compound & space group & system & functional & net moment [μB per atom] \\
\hline
MnNb2O6 & P42/mnm & +1.6% uniaxial strain along [110] & DFT-PBE & 0.56 \\